Simulation summary

adsorbate-free (111) surface of CoSi₂ with Si/Co/Si as its top three atomic layers, Br atom (bonded to Si and Co of the surface) of reacted TiBr4 (split into Br3Ti (on Co and Si) and Br (on Co and Si)), coverage 0.91 per nm²
functional: RPBE ΔSCF on r2SCAN+rVV10 geometries
remark: its lab check passed, but had no case like this; other products may be lower
BE(Br 3d5/2) relative to the Fermi edge with single-line experimental calibration: 69.20 eV